Computed values

| Crystal | Case | Functional | Remark | Transition level above valence band of amorphous HfO2 (-1/-2) [eV] |
|---|---|---|---|---|
| regular Si atom (as a self-trapping site) near the interface of amorphous HfO2 on amorphous SiO2 | 2.2 Å into the amorphous SiO2 from interface 1, at a site bonded to 4 O | TASK | one site in one model; a metastable level in HSE06; the same calculation in HSE06 missed its lab check | 5.22 |